Task: estimate the hybrid DFT (HSE06) result for Al2Se2Te in I41md (at 2 GPa).
Answer: computed E_gap 3.27 eV

Q: What does GW (G0W0@HSE06) give for KNbF6 in Fm-3m?
A: The computed E_gap is 11.33 eV.

Q: What does hybrid DFT (HSE06) give for CaWO₄ in P2/c (+1.6% biaxial strain in the (100) plane, other dimensions held)?
A: The computed E_gap is 4.93 eV.

Q: What does HSE12 give for Cs₂TeBr₃Cl₃ in Cm?
A: The computed E_gap is 3.25 eV.

Q: What does HISS give for Rh₂ZnAl in Fm3̄m (+1% uniaxial strain along [001])?
A: The computed E_gap is 0.00 eV.

Task: estimate the DD-RSH-CAM result for ZnSbSe₂S in P1̄.
Answer: computed E_gap 1.09 eV

Task: estimate the r²SCAN0 result for SnSiGe₂ in P3m1 (remark: doubtful).
Answer: computed E_gap 0.81 eV

Q: What does hybrid DFT (HSE06) give for Ba2Ca2Ag4AsP3 in Cm?
A: The computed E_gap is 0.59 eV.